Within r²SCAN+rVV10, Hf4Pt4TlInSb2 (I-4) is found to have a calculated band gap of 0.97 eV.
Within evGW@r²SCAN, Rb2S4Sn2Sr (C2/m) ((001) biaxial strain, ε = +1%) is found to have a calculated band gap of 2.04 eV.
Within LDA, Cd8SeTe7 (Pmm2) is found to have an electron effective mass of 0.03 m_e.
IrMg2Pt9 (P4/mmm) was studied in HSE06 (remark: doubtful), where its magnetic moment equals 0.33 μB/atom.
Within r2SCAN, AlV2 (I4/mcm) is found to have a magnetic moment of 0.34 μB/atom.
C7H7ClO4 (P-1) was studied in M06-SX, where its calculated smallest direct gap equals 4.229 eV.
Within r2SCAN, Ca2O8Si3 (C2/m) (+1% biaxial (001) strain at constant perpendicular cell length) is found to have a calculated band gap of 4.95 eV.
Within HSE06, GeSe (P63/mmc) (at 1 GPa) is found to have a density of states within about 0.2 eV of the Fermi level of 0.113 states/eV per atom.